DFT results

When the titanium chromium sulfide TiCr2S6 (No. 12) is calculated with HSE06 hybrid DFT, the magnetization M is 0.5 Bohr magnetons per atom.
When the (001) facet of Ta10W intermetallic (No. 12) (6.2 Å film) is calculated with HSE06 hybrid DFT (remark: doubtful: it includes the strain energy of another functional's geometry), the surface energy σ is 3.1 J m-2.
When the TiCoGeSi(100) surface (No. 31) (5.7 Å film) is calculated with DFT (PBEsol), the work function φ is 4.5 eV.
We ran HSE12s on the (010) surface of Co4Ni (Immm) (7.0 Å film) (remark: doubtful: the cells may be in different spin or electronic states, so their differences needn't come from the stated change) and found that its work function φ is 3.9 eV.